Calculated properties

## Cu (space group #225), substitutional Mo-Mo pair on Cu sites, 108-site supercell
RPBE on rescaled r2SCAN geometries results
remark: the same calculation in r2SCAN missed its lab check on indium's pairs in Cu and Ag; the interaction reaches far, so further shells and periodic images may matter
Eb of the most stable configuration found (Eb > 0 for attraction): 1.166 eV

## Mo (space group #229), N–N interstitial–interstitial complex, 108-site supercell, 2.49 Å apart, sharing 1 host neighbour, each N beside 4 Mo
PBEsol on rescaled r2SCAN geometries results
remark: not checked against measurements; the interaction reaches far, so further shells and periodic images may matter
pair binding energy (positive when binding is favorable): -0.526 eV